Computed values

Formula	Symmetry	Case	Functional	Work function Φ [eV]
Fe1 Y1(001) slab	No. 62	non-spin-polarized	GGA-PBEsol	3.49
Co3 Ga8 Mn1(221) slab	No. 123	-	r²SCAN	4.49